- hydroxylated monoclinic HfO2(-111), with 2.3 terminal OH and 2.3 bridging OH per nm², Cl atom (in Cl5W; bonded to W, and to Hf of the surface) of reacted WCl6 (split into Cl5W (on Hf and O) and Cl (on Hf)), coverage 0.76 per nm²: HSE06 ΔSCF on r2SCAN+rVV10 geometries (remark: not checked against measurements; other products may be lower) core-level Cl 2p3/2 binding-energy shift (relative to Cl bonded to W in gaseous WCl6) -1.63 eV